1. Sc4MnRh6Si6 (Im-3m): r²SCAN density 6.47 g cm⁻³, signed distance to the hull of all other phases (positive above) 52 meV/atom, cohesive energy per atom 5.72 eV atom⁻¹, N(EF) 0.42 per eV per atom
2. BaCuFeF6 (P212121): r²SCAN+U density 4.60 g cm⁻³, signed distance to the hull of all other phases (positive above) 60 meV/atom
3. MgAgAs (Pnma): r²SCAN+rVV10 density 5.94 g cm⁻³, cohesive energy per atom 3.00 eV atom⁻¹, N(EF) 0.003 per eV per atom
4. Ta2O2N (P63/m): r²SCAN density 11.63 g cm⁻³, signed distance to the hull of all other phases (positive above) 43 meV/atom, cohesive energy per atom 7.52 eV atom⁻¹, N(EF) 0.01 per eV per atom